Calculated properties

We ran DFT (r2SCAN) on YHf₂TaO₈ (I-4) and found that its atomic volume is 11.5 Å^3/atom.

When ordered Ge₀.₇₅Si₀.₂₅ (P3m1) is calculated with DFT-PBEsol, the formation enthalpy is 0.02 eV/atom.

When Tl₂SbBi (P-4m2) is calculated with rev-vdW-DF2 (remark: without LO-TO splitting), the highest Γ-point phonon frequency is 125 cm^-1.

When MgMnO₂ (C2/m) is calculated with HSEsol, the maximum site-projected spin moment is 4.525 μ_B.